Calculated properties

In₂La₂BaO₇ (No. 136), (111) surface
functional: r2SCAN
specific surface energy: 1.1 J m⁻²

Pt₄Mg₂Ge (No. 123), (001) surface, another cut
functional: r2SCAN
specific surface energy: 1.3 J m⁻²

Lu₄SeSI₄ (No. 166), (0001) surface
functional: r²SCAN+D4
specific surface energy: 0.1 J m⁻²

ZnCd₆Sb₂Te₄ (No. 5), (106) surface
functional: r²SCAN+rVV10
specific surface energy: 0.4 J m⁻²

NiVB (No. 63), (150) surface, no spin
functional: r2SCAN
specific surface energy: 3.1 J m⁻²

TaSe₃ (No. 11), (201̄) surface
functional: r²SCAN+rVV10
specific surface energy: 0.3 J m⁻²

orthorhombic perovskite AlScO₃, (012) surface
functional: r2SCAN
specific surface energy: 1.9 J m⁻²

CdLi₂SiTe₄ (No. 12), (110) surface
functional: r²SCAN+rVV10
specific surface energy: 0.2 J m⁻²

Fe₈TaSc₃ (No. 115), (112) surface
functional: r2SCAN
specific surface energy: 2.4 J m⁻²

HfO₂ (No. 194), (101̄1) surface
functional: r²SCAN+rVV10
remark: perhaps lowered by a distortion
specific surface energy: 0.2 J m⁻²

SnCd₃₀Se₂₁S₁₁ (No. 8), (010) surface
functional: r²SCAN+rVV10
remark: perhaps lowered by a distortion
specific surface energy: 0.7 J m⁻²

In₃Cd₈MgAg₄Se₁₅I (No. 6), (111̄) surface
functional: r2SCAN
specific surface energy: 0.4 J m⁻²